{"formula": "MoS2", "case": "sheet, +1% uniaxial strain along a shortest lattice vector, other dimensions held", "xc": "LDA", "calculated E_g^dir [eV]": 1.819}
{"formula": "tetragonal Na3Hg", "sg": "I4/mmm", "xc": "GGA-PBEsol", "mean atomic volume [Å3/atom]": 27.4}
{"formula": "PtSSe", "case": "two-dimensional crystal", "xc": "GGA-PBE", "remark": "doubtful", "ionization energy [eV]": 6.35}
{"formula": "cubic Sc4Co7Ge6", "sg": "Im-3m", "xc": "r²SCAN", "electronic DOS in a window of about ±0.4 eV centered on the Fermi energy [states/eV per atom]": 0.545}